## gas-phase negative ion formation via e⁻ + TiCl(OH) → Ti(OH) + Cl⁻
r2SCAN-D4//ωB97X-D3(BJ) results
remark: not checked against measurements; a ground state's spin is unsure
0 K thermochemical limit for the reaction: 1.62 eV